DFT results

| crystal | space group | functional | GH [GPa] | aggregate Young's modulus Y (VRH) [GPa] | single-crystal elastic constant C11 [GPa] | single-crystal elastic constant C12 [GPa] | single-crystal elastic constant C13 [GPa] | single-crystal elastic constant C33 [GPa] |
|---|---|---|---|---|---|---|---|---|
| Al2 As2 Sr1 | P6₃/mmc | GGA-PBEsol | 38.82 | 95.60 | 113.7 | 33.35 | 32.12 | 111.0 |